DFT results

With LDA, we obtain for a 2D sheet of ZrTi2Sn2S10 an ionization energy of 6.44 eV.
Calculations on the (010) surface of Be2Zn3SSe4 (Cm) (5.7 Å film) with HSE06 yield an ionization energy of 6.46 eV.
With r2SCAN, we obtain for the (110) surface of BNbO4 (F-43m) (13.4 Å thin film) an ionization energy of 6.71 eV.
Calculations on the (100) surface of RbAgHgTe2 (C2/m) (13.7 Å thin film) with r2SCAN yield an ionization energy of 4.09 eV.
Calculations on the (100) surface of Al2MoO6 (P42/mnm) (9.0 Å thin film) with r2SCAN yield an ionization energy of 7.57 eV.
With HSE12, we obtain for a sheet of Sr2SeBr2 (R-3m) (1 layer) an ionization energy of 7.58 eV.
Calculations on the (11-20) surface of CsGeBiBr6 (P312) (14.5 Å thin film) with PBEsol yield an ionization energy of 6.43 eV.
With PBEsol, we obtain for the (100) surface of AcZnAsO (P4/nmm) (6.2 Å thin film) an ionization energy of 3.49 eV.
Calculations on the (001) surface of CdGeO3 (C2/c) (5.3 Å film) with PBEsol yield an ionization energy of 6.18 eV.
With HSE06, we obtain for a 2D sheet of NaSnBr3 (sodium tin bromide) an ionization energy of 6.84 eV.
Calculations on the (110) surface of RbHgBr3 (C2/m) (8.3 Å thin film) with HSE12s yield an ionization energy of 7.60 eV.
Calculations on the (11-20) surface of InAl3As2Sb2 (P3m1) (10.6 Å thin film) with LDA yield an ionization energy of 5.02 eV.
Calculations on the (001) surface of FeNb2O6 (iron(II) niobate) (C2/m) (6.0 Å thin film) with HSE06 yield an ionization energy of 5.06 eV.
With HSE06, we obtain for the (010) surface of Ba4Bi2S (C2/m) (9.6 Å thin film) an ionization energy of 2.33 eV.
Calculations on the (100) surface of B2NP (P-4m2) (13.0 Å thin film) with PBEsol+D3(BJ) yield an ionization energy of 4.83 eV.
With vdW-DF-cx, we obtain for the (001) surface of GaSb (gallium antimonide) (P42/mnm) (4.3 Å thin film) an ionization energy of 5.09 eV. As measured, GaSb (F-43m) has an ionisation energy of 4.91 eV.
Calculations on the (010) surface of SrTaF7 (P21/m) (14.4 Å thin film) with r2SCAN yield an ionization energy of 9.64 eV.
With r2SCAN, we obtain for the (11-20) surface of Cs4KH5 (R-3m) (6.5 Å thin film) an ionization energy of 3.07 eV.
With HSE03, we obtain for a 2D sheet of Pt3TeS5 (remark: doubtful) an ionization energy of 5.72 eV.
Calculations on a 2D sheet of RuSe2 (ruthenium diselenide) (C2/m) (1L) with LDA yield an ionization energy of 5.00 eV.
With LDA, we obtain for the (010) surface of Cd5S2SeTe2 (Cm) (6.5 Å thin film) an ionization energy of 5.68 eV.
With PBEsol, we obtain for the (11-20) surface of NaAcPo2 (R-3m) (12.0 Å thin film) an ionization energy of 4.10 eV.
Calculations on the (111) surface of vacancy-ordered double perovskite rubidium hexachlorozirconate (Fm-3m) (17.5 Å thin film) with sX-LDA yield an ionization energy of 7.89 eV.
Calculations on the (010) surface of Pb3SnS4 (P21/m) (8.3 Å thin film) with PBEsol yield an ionization energy of 4.61 eV.